DFT results

corundum (alumina), Fe in an interstitial position, energetically preferred configuration in each charge state
functional: DFT-r2SCAN
remark: the spin is unsure; not checked against measurements
P_min (q = +2, EF at VBM), lowest principal value of the elastic dipole tensor Pij (P > 0 for expansion): 7.0 eV
intermediate principal double-force moment of the defect (elastic dipole, positive = expansive), charge +2, Fermi level at the top of the valence band: 7.0 eV
most positive principal value of the elastic dipole tensor for charge state +2, Fermi level pinned at the VBM (positive for an expansive defect): 34.6 eV

bixbyite In2O3 (Ia-3), Hf on In's site next to Mg on In's site, in its lowest form at each charge
functional: DD-r2SCAN
remark: not checked against measurements
P_min (q = 0), lowest principal value of the elastic dipole tensor Pij (P > 0 for expansion): -7.0 eV
second-largest principal component of the elastic dipole tensor for charge state 0 (positive if the defect expands the lattice): -6.4 eV
elastic dipole tensor, max. principal value (q = 0, > 0 for expansion): -5.8 eV

monoclinic zirconia, Y–La complex (Y_{Zr}–La_{Zr}), energetically preferred configuration in each charge state
functional: DFT-r2SCAN
remark: the pair may not be bound; not checked against measurements
P_min (q = -2, EF at VBM), lowest principal value of the elastic dipole tensor Pij (P > 0 for expansion): 18.1 eV
intermediate principal double-force moment of the defect (elastic dipole, positive = expansive), charge -2, Fermi level at the top of the valence band: 27.7 eV
most positive principal value of the elastic dipole tensor for charge state -2, Fermi level pinned at the VBM (positive for an expansive defect): 33.0 eV

ordered Hf₀.₅Zr₀.₅O₂ (Pc), Y–N complex (Y_{Zr}–N_{O}), ordered alloy, ground-state structure in each charge state
functional: DD-r2SCAN
remark: not checked against measurements
P_min (q = +2, EF at VBM), lowest principal value of the elastic dipole tensor Pij (P > 0 for expansion): 10.3 eV
intermediate principal double-force moment of the defect (elastic dipole, positive = expansive), charge +2, Fermi level at the top of the valence band: 18.3 eV
most positive principal value of the elastic dipole tensor for charge state +2, Fermi level pinned at the VBM (positive for an expansive defect): 20.5 eV

wurtzite GaN (P63mc), Mn on Ga's site next to Si on Ga's site, in its lowest form at each charge
functional: DFT-HSE06
remark: not checked against measurements
P_min (q = 0), lowest principal value of the elastic dipole tensor Pij (P > 0 for expansion): -2.5 eV
second-largest principal component of the elastic dipole tensor for charge state 0 (positive if the defect expands the lattice): -2.0 eV
elastic dipole tensor, max. principal value (q = 0, > 0 for expansion): -0.7 eV

CuAu-type In₀.₅Ga₀.₅As, C–C complex (C_{As}–C_{As}), ordered alloy, ground-state structure in each charge state
functional: DD-r2SCAN
remark: the pair may not be bound; not checked against measurements
P_min (q = -2, EF at VBM), lowest principal value of the elastic dipole tensor Pij (P > 0 for expansion): -26.4 eV
intermediate principal double-force moment of the defect (elastic dipole, positive = expansive), charge -2, Fermi level at the top of the valence band: -24.0 eV
most positive principal value of the elastic dipole tensor for charge state -2, Fermi level pinned at the VBM (positive for an expansive defect): -19.4 eV

zircon-type hafnium silicate, Ni in an interstitial position, in the energetically most favorable arrangement on its migration route
functional: DFT-r2SCAN
remark: the supercell may bias an open shell's anisotropy; not checked against measurements
P_min (q = +2, EF at VBM), lowest principal value of the elastic dipole tensor Pij (P > 0 for expansion): 6.6 eV
intermediate principal double-force moment of the defect (elastic dipole, positive = expansive), charge +2, Fermi level at the top of the valence band: 7.8 eV
most positive principal value of the elastic dipole tensor for charge state +2, Fermi level pinned at the VBM (positive for an expansive defect): 16.7 eV

2H-aluminum nitride, Y–Hf complex (Y_{Al}–Hf_{Al}), energetically preferred configuration in each charge state
functional: DFT-HSE06
remark: not checked against measurements
P_min (q = -1, EF at VBM), lowest principal value of the elastic dipole tensor Pij (P > 0 for expansion): 15.1 eV
intermediate principal double-force moment of the defect (elastic dipole, positive = expansive), charge -1, Fermi level at the top of the valence band: 38.8 eV
most positive principal value of the elastic dipole tensor for charge state -1, Fermi level pinned at the VBM (positive for an expansive defect): 39.1 eV

sinoite (disilicon dinitride oxide), S in an interstitial position, in the energetically most favorable arrangement on its migration route
functional: DFT-r2SCAN
remark: not checked against measurements
P_min (q = -2, EF at VBM), lowest principal value of the elastic dipole tensor Pij (P > 0 for expansion): 7.5 eV
intermediate principal double-force moment of the defect (elastic dipole, positive = expansive), charge -2, Fermi level at the top of the valence band: 16.0 eV
most positive principal value of the elastic dipole tensor for charge state -2, Fermi level pinned at the VBM (positive for an expansive defect): 26.2 eV

silver (Fm3̄m), Sn–vacancy pair (Vac_{Ag}–Sn_{Ag}), in the energetically most favorable arrangement on its migration route
functional: DFT-r2SCAN
remark: a rival form or path lies close; the same calculation in PBEsol missed its lab check
lowest principal elastic dipole moment (positive sign: defect expands the lattice): -0.1 eV
second-largest principal component of the elastic dipole tensor (positive if the defect expands the lattice): 0.1 eV
largest eigenvalue of the defect force-dipole tensor (positive when the defect expands the lattice): 0.4 eV

α-aluminum, Au–vacancy pair (Vac_{Al}–Au_{Al}), in the energetically most favorable arrangement on its migration route
functional: DFT-PBEsol
remark: a rival form or path lies close; this method missed its lab check
lowest principal elastic dipole moment (positive sign: defect expands the lattice): -4.3 eV
second-largest principal component of the elastic dipole tensor (positive if the defect expands the lattice): -2.8 eV
largest eigenvalue of the defect force-dipole tensor (positive when the defect expands the lattice): -2.6 eV

argutite (germanium dioxide), K in an interstitial position, in the energetically most favorable arrangement on its migration route
functional: DFT-r2SCAN
remark: not checked against measurements
P_min (q = +1, EF at VBM), lowest principal value of the elastic dipole tensor Pij (P > 0 for expansion): 13.9 eV
intermediate principal double-force moment of the defect (elastic dipole, positive = expansive), charge +1, Fermi level at the top of the valence band: 44.5 eV
most positive principal value of the elastic dipole tensor for charge state +1, Fermi level pinned at the VBM (positive for an expansive defect): 44.5 eV

ZnTe (F-43m), interstitial F, in the lowest form on its migration path
functional: DFT-HSE06
remark: not checked against measurements
P_min (q = -1, EF at VBM), lowest principal value of the elastic dipole tensor Pij (P > 0 for expansion): 0.6 eV
intermediate principal double-force moment of the defect (elastic dipole, positive = expansive), charge -1, Fermi level at the top of the valence band: 0.6 eV
most positive principal value of the elastic dipole tensor for charge state -1, Fermi level pinned at the VBM (positive for an expansive defect): 1.8 eV

cubic scandium oxide, vacancy–Zn complex (Vac_{Sc}–Zn_{Sc}), in the energetically most favorable arrangement on its migration route
functional: DFT-PBEsol
remark: the pair may not be bound; a rival form or path lies close; not checked against measurements
P_min (q = -4, EF at VBM), lowest principal value of the elastic dipole tensor Pij (P > 0 for expansion): 10.4 eV
intermediate principal double-force moment of the defect (elastic dipole, positive = expansive), charge -4, Fermi level at the top of the valence band: 11.5 eV
most positive principal value of the elastic dipole tensor for charge state -4, Fermi level pinned at the VBM (positive for an expansive defect): 17.8 eV

4H-silicon carbide, complex formed by vanadium replacing Si and Sc replacing Si, energetically preferred configuration in each charge state
functional: HSEsol
remark: not checked against measurements
P_min (q = +1, EF at VBM), lowest principal value of the elastic dipole tensor Pij (P > 0 for expansion): 7.9 eV
intermediate principal double-force moment of the defect (elastic dipole, positive = expansive), charge +1, Fermi level at the top of the valence band: 17.6 eV
most positive principal value of the elastic dipole tensor for charge state +1, Fermi level pinned at the VBM (positive for an expansive defect): 20.6 eV

zinc-blende gallium phosphide (F4̄3m), H–S complex (Hᵢ–S_{P}), energetically preferred configuration in each charge state
functional: DD-r2SCAN
remark: the pair may not be bound; not checked against measurements
P_min (q = +2, EF at VBM), lowest principal value of the elastic dipole tensor Pij (P > 0 for expansion): 6.3 eV
intermediate principal double-force moment of the defect (elastic dipole, positive = expansive), charge +2, Fermi level at the top of the valence band: 6.9 eV
most positive principal value of the elastic dipole tensor for charge state +2, Fermi level pinned at the VBM (positive for an expansive defect): 11.5 eV

monoclinic hafnium oxide, Sn–N complex (Sn_{Hf}–N_{O}), energetically preferred configuration in each charge state
functional: DD-r2SCAN
remark: the supercell may bias an open shell's anisotropy; not checked against measurements
P_min (q = +2, EF at VBM), lowest principal value of the elastic dipole tensor Pij (P > 0 for expansion): -2.3 eV
intermediate principal double-force moment of the defect (elastic dipole, positive = expansive), charge +2, Fermi level at the top of the valence band: 4.1 eV
most positive principal value of the elastic dipole tensor for charge state +2, Fermi level pinned at the VBM (positive for an expansive defect): 9.6 eV

bixbyite yttrium oxide, vacancy–Zr complex (Vac_{O}–Zr_{Y}), energetically preferred configuration in each charge state
functional: DD-r2SCAN
remark: not checked against measurements
P_min (q = +1, EF at VBM), lowest principal value of the elastic dipole tensor Pij (P > 0 for expansion): -7.1 eV
intermediate principal double-force moment of the defect (elastic dipole, positive = expansive), charge +1, Fermi level at the top of the valence band: -5.6 eV
most positive principal value of the elastic dipole tensor for charge state +1, Fermi level pinned at the VBM (positive for an expansive defect): -3.8 eV

MgO (Fm-3m), Ga on Mg's site next to a vacancy of O, in its lowest form at each charge
functional: DD-r2SCAN
remark: not checked against measurements
P_min (q = +1, EF at VBM), lowest principal value of the elastic dipole tensor Pij (P > 0 for expansion): -1.4 eV
intermediate principal double-force moment of the defect (elastic dipole, positive = expansive), charge +1, Fermi level at the top of the valence band: 2.1 eV
most positive principal value of the elastic dipole tensor for charge state +1, Fermi level pinned at the VBM (positive for an expansive defect): 2.1 eV

wurtzite zinc oxide (P6₃mc), Li–Li complex (Liᵢ–Li_{Zn}), energetically preferred configuration in each charge state
functional: DFT-r2SCAN
remark: not checked against measurements
P_min (q = 0), lowest principal value of the elastic dipole tensor Pij (P > 0 for expansion): 1.4 eV
second-largest principal component of the elastic dipole tensor for charge state 0 (positive if the defect expands the lattice): 1.9 eV
elastic dipole tensor, max. principal value (q = 0, > 0 for expansion): 2.9 eV

alpha-quartz silica, Na–N complex (Naᵢ–N_{O}), energetically preferred configuration in each charge state
functional: DFT-HSE06
remark: the supercell may bias an open shell's anisotropy; not checked against measurements
P_min (q = +1, EF at VBM), lowest principal value of the elastic dipole tensor Pij (P > 0 for expansion): 0.5 eV
intermediate principal double-force moment of the defect (elastic dipole, positive = expansive), charge +1, Fermi level at the top of the valence band: 2.0 eV
most positive principal value of the elastic dipole tensor for charge state +1, Fermi level pinned at the VBM (positive for an expansive defect): 7.3 eV

zinc-blende ZnSe (F-43m), Ti on Zn's site, in its lowest form at each charge
functional: DFT-HSE06
remark: not checked against measurements
P_min (q = +1, EF at VBM), lowest principal value of the elastic dipole tensor Pij (P > 0 for expansion): 3.3 eV
intermediate principal double-force moment of the defect (elastic dipole, positive = expansive), charge +1, Fermi level at the top of the valence band: 3.3 eV
most positive principal value of the elastic dipole tensor for charge state +1, Fermi level pinned at the VBM (positive for an expansive defect): 4.1 eV

diamond-cubic germanium, Ga–As complex (Ga_{Ge}–As_{Ge}), energetically preferred configuration in each charge state
functional: DD-r2SCAN
P_min (q = 0), lowest principal value of the elastic dipole tensor Pij (P > 0 for expansion): 0.4 eV
second-largest principal component of the elastic dipole tensor for charge state 0 (positive if the defect expands the lattice): 0.7 eV
elastic dipole tensor, max. principal value (q = 0, > 0 for expansion): 0.7 eV

rutile SnO2 (P42/mnm), In on Sn's site next to Nb on Sn's site, in its lowest form at each charge
functional: HSEsol
remark: the supercell may bias an open shell's anisotropy; not checked against measurements
P_min (q = +1, EF at VBM), lowest principal value of the elastic dipole tensor Pij (P > 0 for expansion): -1.7 eV
intermediate principal double-force moment of the defect (elastic dipole, positive = expansive), charge +1, Fermi level at the top of the valence band: 3.4 eV
most positive principal value of the elastic dipole tensor for charge state +1, Fermi level pinned at the VBM (positive for an expansive defect): 9.4 eV